Calculated properties

Calculations on cubic IrNaAgKH6 in F-43m with DFT-LDA (remark: doubtful: it includes the strain energy of another functional's geometry) yield an energy of mixing from K2NaIrH6 and Ag2NaIrH6 in the Fm-3m structure of -0.383 meV/atom.